Calculated properties

AM05 predicts that monoclinic Li2BaCdSb2 [C2/m] (remark: doubtful: this method may have relaxed the cell to another structure than the given one; without LO-TO splitting) has an ω_max(Γ) of 333 cm^-1.
DFT-HSE06 predicts that tetragonal InGaAsP [P-4m2] (uniaxially strained by -0.75% along [001]) (remark: without LO-TO splitting) has an ω_max(Γ) of 352 cm^-1.